Computed values

Within HSEsol, Mg2SiGeO6 [R3] is found to have a calculated minimum direct band gap of 5.714 eV. Within PBE+D3(BJ)+SOC, Ga3P2As [P3m1] (at 2 GPa) is found to have a calculated minimum direct band gap of 1.372 eV. Within DFT-LDA, PbHgSeTe [P63mc] (+0.8% biaxial strain in the (0001) plane) is found to have a calculated minimum direct band gap of 0.570 eV. Ba2AlTaO6 [P4/mmm] was studied in DFT (PBE), where its calculated minimum direct band gap equals 1.364 eV.